DFT results

We ran r2SCAN meta-GGA on Ag$_2$HgSiSe$_3$S [P1, triclinic] and found that its calculated density is 6.02 g/cm^3, its signed distance to the hull of all other phases (positive above) is 23 meV per atom and its cohesive energy is 3.02 eV/atom. We ran r2SCAN, from the Fermi surface on beta-Mn$_3$Al$_9$Si and found that its ⟨ħω_p⟩ is 3.53 eV. We ran r2SCAN meta-GGA on the (0001) face of LuNi$_4$B [P6/mmm, hexagonal] (spin polarisation off) and found that its surface energy σ is 2.13 J/m2. We ran HSE06, as a correction to r2SCAN on the (110) face of CuAlTeSe [I2$_1$2$_1$2$_1$, orthorhombic] and found that its HSE06 depth of the valence band maximum below the vacuum level is 5.76 eV and its HSE06 electron affinity is 3.88 eV.